Computed values

compound	symmetry	case	theory	remark	result
fcc calcium metal	Fm-3m	-	GGA-PBEsol	-	electronic DOS in a window of about ±0.2 eV centered on the Fermi energy 1.288 states/eV per atom; mean carrier speed at the Fermi energy 3.690 10⁵ m/s; intraband plasma frequency ω_p (isotropic average) 4.125 eV; direction-averaged ρλ 11.88 10⁻¹⁶ Ω m²
trigonal WNbS3Se	P3m1	+2% strain along the [11-20] axis, no transverse cell relaxation	optB86b-vdW	-	electronic DOS in a window of about ±0.2 eV centered on the Fermi energy 0.458 states/eV per atom
rhombohedral titanium tungsten nitride (TiWN2)	R-3m	under an applied pressure of 16 GPa	GGA-PBEsol	-	electronic DOS in a window of about ±0.2 eV centered on the Fermi energy 0.487 states/eV per atom
orthorhombic barium zirconium titanium selenide (Ba2ZrTiSe6)	Pmm2	under an applied pressure of 6 GPa	DFT-LDA	doubtful: the k-mesh, or the interpolation on it, may be too coarse	electronic DOS in a window of about ±0.2 eV centered on the Fermi energy 0.153 states/eV per atom